DFT results

We ran r2SCAN + T-matrix and Boltzmann transport on magnesium substituting for silicon in beta-trisilicon tetranitride (charge state 0, 2 unpaired spins, defect concentration 1e20 cm⁻³) (remark: this method missed its lab check; leaves out scattering by the defect's spin or reorientation; this method makes the pure crystal's conductivity far too high; the force constants are rough; sensitive to a small gap between the defect's levels) and found that its mean phonon-defect scattering rate (2 THz) is 3.3 ns⁻¹, its mean phonon-defect scattering rate (3 THz) is 39 ns⁻¹, its mean phonon-defect scattering rate (4 THz) is 56 ns⁻¹, its mean phonon-defect scattering rate (6 THz) is 280 ns⁻¹, its mean phonon-defect scattering rate (8 THz) is 220 ns⁻¹ and its mean phonon-defect scattering rate (12 THz) is 160 ns⁻¹.

We ran r2SCAN + T-matrix and Boltzmann transport on niobium substituting for zinc in ZnInGaO4 (IGZO) (No. 160) (ordered host, 1×10²⁰ defects per cm³ in charge state +3, excluding free-carrier scattering) (remark: this method missed its lab check on dopants that give free carriers; the defect's scattering is probably a little low; the real, disordered material conducts heat much less well) and found that its mean phonon-defect scattering rate (0.5 THz) is 0.10 ns⁻¹, its mean phonon-defect scattering rate (1 THz) is 2.1 ns⁻¹, its mean phonon-defect scattering rate (1.5 THz) is 20 ns⁻¹, its mean phonon-defect scattering rate (2 THz) is 160 ns⁻¹, its mean phonon-defect scattering rate (3 THz) is 74 ns⁻¹ and its mean phonon-defect scattering rate (4 THz) is 88 ns⁻¹.

We ran PBEsol (partly with r2SCAN force constants) + T-matrix and Boltzmann transport on Sn on Ga's site in α-Ga2O3 (R-3c) (charge +1, no free-carrier scattering, 1e20 defects/cm³) (remark: the same calculation in r2SCAN missed its lab check on dopants that give free carriers; the defect's scattering is probably a little low) and found that its mean phonon-defect scattering rate (1.5 THz) is 0.28 ns⁻¹, its mean phonon-defect scattering rate (2 THz) is 1.0 ns⁻¹, its mean phonon-defect scattering rate (3 THz) is 11 ns⁻¹, its mean phonon-defect scattering rate (4 THz) is 37 ns⁻¹, its mean phonon-defect scattering rate (6 THz) is 24 ns⁻¹ and its mean phonon-defect scattering rate (8 THz) is 67 ns⁻¹.

We ran PBEsol (partly with r2SCAN force constants) + T-matrix and Boltzmann transport on a nitrogen interstitial defect in 4H-carborundum (4H polytype, neutral, 1 unpaired electron, 1e20 defects/cm³) (remark: the same calculation in r2SCAN missed its lab check; leaves out scattering by the defect's spin or reorientation; from a small supercell, whose images affect the defect strongly) and found that its mean phonon-defect scattering rate (2 THz) is 0.45 ns⁻¹, its mean phonon-defect scattering rate (3 THz) is 3.3 ns⁻¹, its mean phonon-defect scattering rate (4 THz) is 21 ns⁻¹, its mean phonon-defect scattering rate (6 THz) is 170 ns⁻¹, its mean phonon-defect scattering rate (8 THz) is 110 ns⁻¹ and its mean phonon-defect scattering rate (12 THz) is 67 ns⁻¹.